Simulation summary

According to r2SCAN+rVV10, the reaction Mo(MeCp)(CO)2(NO) → O* + C8H7MoNO2* (Mo(MeCp)(CO)2(NO) = dicarbonyl(methylcyclopentadienyl)(nitrosyl)molybdenum) at a full inhibitor layer of (dimethylamino)trimethylsilane (bound by SiMe3(NMe2) → SiC5H14N* + ½ H2; 2.0 per nm²), less one molecule per cell, on clean Mo(110) (1.54 nm² supercell) (remark: an unconfirmed saddle) has a Bader charge of the reacting Mo atom at the transition state of 0.49 e, a Bader charge of the reacting N atom at the transition state of -0.95 e and a Bader charge of the reacting O atom at the transition state of -0.79 e.